1. luzonite Ga3AlAs4 in P-43m, Co on Ga's site, an ordered alloy: DFT (r2SCAN) r_min(Co–As), charge state q = -1 2.38 Å, Co dopant offset from the lattice site at q = -1 0.00 Å